{"formula": "HfTiCu2Ge2", "sg": "I4mm", "case": "(100) surface, 7.4 Å film", "xc": "DFT (PBE)", "density of states within about 0.2 eV of the Fermi level [states/eV per atom]": 0.621}
{"formula": "Ru4CoNiAl6", "sg": "Cmmm", "case": "(010) surface, 6.2 Å film", "xc": "DFT (PBEsol)", "density of states within about 0.2 eV of the Fermi level [states/eV per atom]": 0.754, "largest spin moment on one atom [μB]": 0.000}
{"formula": "beta-SrSi2", "sg": "I41/amd", "case": "(100) surface, 6.6 Å film", "xc": "optB88-vdW", "remark": "doubtful", "density of states within about 0.2 eV of the Fermi level [states/eV per atom]": 0.482}
{"formula": "Pd6GeSi2", "sg": "P-62m", "case": "(10-10) surface, 17.0 Å film", "xc": "r2SCAN meta-GGA", "density of states within about 0.2 eV of the Fermi level [states/eV per atom]": 0.209}
{"formula": "PdNiGeSi", "sg": "Pmn2_1", "case": "(010) surface, 11.1 Å film", "xc": "DFT-LDA", "density of states within about 0.2 eV of the Fermi level [states/eV per atom]": 0.452}
{"formula": "TaWS4", "sg": "Cm", "case": "freestanding sheet, 1 layer", "xc": "rVV10", "density of states within about 0.2 eV of the Fermi level [states/eV per atom]": 0.414}
{"formula": "dhcp Al", "case": "(10-10) surface, 12.4 Å film", "xc": "DFT (PBE)", "remark": "doubtful", "density of states within about 0.2 eV of the Fermi level [states/eV per atom]": 0.377}
{"formula": "YNi2Ge2", "sg": "I4/mmm", "case": "(100) surface, 6.1 Å film", "xc": "DFT (PBE)", "density of states within about 0.2 eV of the Fermi level [states/eV per atom]": 0.684}
{"formula": "GaSn", "sg": "I-4m2", "case": "(100) surface, 13.9 Å film", "xc": "DFT-LDA", "density of states within about 0.2 eV of the Fermi level [states/eV per atom]": 0.352}
{"formula": "AuAg3", "case": "(0001) film, about 10 Å thick, with In for the outermost Ag", "xc": "DFT-LDA", "density of states within about 0.2 eV of the Fermi level [states/eV per atom]": 0.326}
{"formula": "Pd", "xc": "optB88-vdW", "density of states within about 0.2 eV of the Fermi level [states/eV per atom]": 2.213, "mean Fermi velocity [10⁵ m/s]": 2.785}
{"formula": "PtCuSn2", "sg": "Pnnm", "case": "(010) surface, 3.5 Å film", "xc": "DFT (PBEsol)", "density of states within about 0.2 eV of the Fermi level [states/eV per atom]": 0.401}
{"formula": "CoNiAl2", "sg": "P2_1", "case": "(100) surface, 13.7 Å film", "xc": "r2SCAN meta-GGA", "density of states within about 0.2 eV of the Fermi level [states/eV per atom]": 0.610}
{"formula": "ThTl3", "case": "slab cut parallel to the (111) plane, about 11 Å thick, with Y for the outermost Th", "xc": "DFT-LDA", "remark": "doubtful", "density of states within about 0.2 eV of the Fermi level [states/eV per atom]": 0.719}
{"formula": "HfZrCN", "sg": "P4/mmm", "case": "(110) surface, 4.6 Å film", "xc": "DFT (PBEsol)", "remark": "doubtful: the k-mesh, or the interpolation on it, may be too coarse", "density of states within about 0.2 eV of the Fermi level [states/eV per atom]": 0.298}
{"formula": "orthorhombic PdSi", "case": "(100) surface, 11.1 Å film", "xc": "DFT (PBEsol)", "density of states within about 0.2 eV of the Fermi level [states/eV per atom]": 0.373}
{"formula": "MgIn", "sg": "P4/mmm", "case": "(110) surface, 13.7 Å film", "xc": "DFT-LDA", "density of states within about 0.2 eV of the Fermi level [states/eV per atom]": 0.438}
{"formula": "Al3Ag", "sg": "Pm-3m", "case": "(111) surface, 18.8 Å film", "xc": "DFT (PBE)", "remark": "doubtful", "density of states within about 0.2 eV of the Fermi level [states/eV per atom]": 0.408}
{"formula": "MnSe", "case": "slab cut parallel to the (001) plane, about 8 Å thick, with Zn for the outermost Mn", "xc": "DFT-LDA", "density of states within about 0.2 eV of the Fermi level [states/eV per atom]": 0.384, "spin polarisation near the Fermi level [%]": 27.24, "largest spin moment on one atom [μB]": 3.713}
{"formula": "NiCuAl", "sg": "P3m1", "case": "(11-20) surface, 6.7 Å film", "xc": "DFT (PBE)", "density of states within about 0.2 eV of the Fermi level [states/eV per atom]": 0.639}
{"formula": "BeOs2Si", "case": "(110) film, about 8 Å thick (on the ordered crystal's own axes), with Cd for the outermost Be", "xc": "DFT (PBEsol)", "density of states within about 0.2 eV of the Fermi level [states/eV per atom]": 0.740}
{"formula": "RuCoSi2", "sg": "P4/mmm", "case": "(110) surface, 8.1 Å film", "xc": "optB88-vdW", "density of states within about 0.2 eV of the Fermi level [states/eV per atom]": 0.401}
{"formula": "CaBe2Ge2", "sg": "P4/nmm", "xc": "WC", "density of states within about 0.2 eV of the Fermi level [states/eV per atom]": 0.160}
{"formula": "DyNiSb", "sg": "F-43m", "xc": "r2SCAN meta-GGA", "density of states within about 0.2 eV of the Fermi level [states/eV per atom]": 2.443, "mean Fermi velocity [10⁵ m/s]": 0.354, "spin polarisation near the Fermi level [%]": -96.95, "largest spin moment on one atom [μB]": 4.906}